* O8TiZr3 (space group I-42m), -2% biaxial strain in the (110) plane: SevenNet-l3i5 (machine-learned potential) average volume per atom 11.3 Å³/atom
* rock-salt lead monoselenide: HSE06 calculated Eg 0.63 eV; vs measured: band gap = 0.27 eV (approximate)
* As3Cu8Sb (space group Amm2): MACE-MPA-0 (machine-learned potential) average volume per atom 15.0 Å³/atom
* SnSi6Ge7 (space group R3), +1.6% biaxial strain in the (0001) plane: GFN1-xTB (tight binding) strain-induced change in total energy 5.511 meV per atom, average in-plane stress (tensile positive) 2.276 GPa
* Li6MgZn (space group P4/mmm): PBEsol calculated Eg 0.00 eV
* Cd4SSeTe2 (space group Pm): LDA average volume per atom 29.6 Å³/atom
* Hf2O9Pb3Ti (space group P4/mmm), at 4 GPa: r2SCANh calculated Eg 2.79 eV
* PbSeTe4Zn4 (space group R3m): LDA (remark: doubtful: the gap is so narrow that the bands may be inverted) CBM effective mass 0.58 m0
* LaTaO4 (space group P-4m2): WC calculated smallest direct gap 2.592 eV
* HfLu2O7Si (space group Cm): PBE enthalpy of formation -3.33 eV atom⁻¹
* SnSi7C8 (space group Pm), +6.75% shear strain between [010] and [001]: PBE calculated smallest direct gap 1.575 eV
* AsBiSe4 (space group Cm): SCAN electronic DOS in a window of about ±0.2 eV centered on the Fermi energy 0.473 states/eV per atom